Simulation summary

## bare Ru(0001) versus methylated amorphous SiO2 (a model of SiOCH), with 2.8 Si-CH3 and 1.4 OH per nm², initial uptake of (2,4-dimethylpentadienyl)(ethylcyclopentadienyl)ruthenium after the inhibitor aniline (100 Pa; a layer with a one-molecule gap in each cell wherever it stays), precursor at 10 Pa
transition-state theory on optB88-vdW//r²SCAN+rVV10 (no better than guessing on published processes) results
remark: r2SCAN+rVV10 missed its lab check on sticking probabilities; first steps on ideal surfaces, not a film's selectivity; one patch of a glass that a learned potential made; the limits are for a further step that takes 1 s or no time; the slab may have a lower form; this approach missed its lab check on selectivity; uptake on Ru(0001) may be too high; uptake on SiOCH is rough
lower limit of log10 of the uptake rate on Ru(0001) over that on SiOCH (150 °C): 7.4
upper limit of log10 of the uptake rate on Ru(0001) over that on SiOCH (150 °C): 8.9